First-principles data

At the r2SCAN with HSE06 band edges level, a missing O atom (V(O)) in Y(SeO3)F [P21/m] (site 2e at 0.08 0.25 0.48) (remark: further charges may be stable) shows an E(+/2+) - E_VBM of 1.34 eV, an E_CBM - E(+/2+) of 4.16 eV, an E(0/+) - E_VBM of 2.07 eV and an E_CBM - E(0/+) of 3.43 eV.

According to HSE06, a Ca–Cu defect pair (Ca(Al)–Cu(i)) in alpha-Al2O3 [R-3c] (remark: the host may rearrange around Ca_Al–Cu_i(-2); the host may rearrange around Cu_i(-1)) has a complex binding energy (positive means attraction) for Ca(Al)⁻ + Cu(i)⁻ → (Ca(Al)-Cu(i))²⁻ of 0.36 eV.

At the r2SCAN level, a (100)-oriented surface of Tm2Pt [Pnma] (top layer Tm, then Pt and, on the other side, top layer Tm, then Tm) shows a mean surface excess energy per unit area of 1.32 J m-2 and a tensile surface stress averaged over both faces and all in-plane directions of 2.0 N/m.

At the r2SCAN with HSE06 band edges level, a substitutional Li impurity at the Sr site (Li(Sr)) in paracelsian-type SrGa2Si2O8 (remark: further charges may be stable) shows a spectral width of the emission at T = 300 K (e⁻ capture, initial q = 0) of 0.78 eV.

At the r2SCAN with HSE06 band edges level, a missing Zn atom (V(Zn)) in CaZn2As2 [P-3m1] (in the growth that favours it most) shows a formation energy for E_F in the middle of the band gap of 0.05 eV.

According to r2SCAN+rVV10, the (0001) surface of Cr2SeS3 [P3m1] (ending in S over Cr, S and Se and, on the other side, ending in S over Cr and Se) has a mean surface excess energy per unit area of 0.19 J m-2, a cleavage energy E_cl of 23.6 meV Å⁻² and a tensile surface stress averaged over both faces and all in-plane directions of 0.1 N/m.

According to r2SCAN, a La–La defect pair (La(Ca)–La(Ca)) in CaF2 [Fm-3m] has an E(+/2+) - E_VBM of 6.39 eV and an E(0/+) - E_VBM of 6.77 eV.

At the r2SCAN with HSE06 band edges level, a missing W atom (V(W)) in La3CoWO6S3 [P63/m] (in the growth that favours it most) shows a charge-state -2 formation energy (E_F at the VB maximum) of 10.81 eV, a charge-state -5 formation energy (E_F at the VB maximum) of 11.62 eV and a charge-state -6 formation energy (E_F at the VB maximum) of 12.79 eV.